RPBE on r2SCAN+rVV10 geometries gives a shorted capacitor of polar (Pca21) Hf0.5Zr0.5O2 (001) between Mo(110) electrodes (8 cation planes thick, ordered alloy, bcc Mo strained to fit the film, abrupt single-domain model, polarization counted from cubic fluorite, polarized from bottom to top, with one added H atom between cation planes 3 and 4 from the bottom, one per 79 Å², neutral cell) (remark: not checked against measurements) a defect formation energy of the additional H, from H2 at 0 K, without corrections of 1.47 eV.